Simulation summary

Ni2MnGa, (100) surface slab, about 8 Å thick ({110} on the underlying tetragonal axes) | DFT-PBE | WF: 4.4 eV
Cu6GaSn [P-6m2, hexagonal], neutral point defect H_i, 24-atom cell | SCAN | DOS within ~0.4 eV of EF: 0.274 states/eV per atom